Calculated properties

Compound & Symmetry & Functional & Atomic volume [Å³/atom] \\
\hline
Cu$_{3}$Te$_{4}$Zn & P$\bar{3}$m1 & GGA-PBE & 27.6 \\